Computed values

HSE06+D3 predicts that Hg2Sn3S8 (C2/m) has a total magnetic moment per atom of 0.00 μB per atom.